Simulation summary

trigonal Ti2Co3Ga (space group P-3m1) | r2SCAN | lattice constant a: 4.135 Å | lattice constant c: 10.20 Å | density: 7.529 g/cm³ | mean distance to the nearest neighbour: 2.496 Å | shortest distance between two atoms: 2.461 Å
orthorhombic CdZnO2 (space group Pna21), (010)-oriented surface, 3.4 Å film | HSEsol | ionization potential: 7.12 eV
InBSb2 (space group P3m1) | MACE-MPA-0 (machine-learned potential) (remark: without LO-TO splitting) | top optical phonon: 457 cm⁻¹
spinel Mg2GeO4, carbon dopant on an oxygen site, 1 in 32 | r2SCAN+rVV10 | substitution energy: 8.05 eV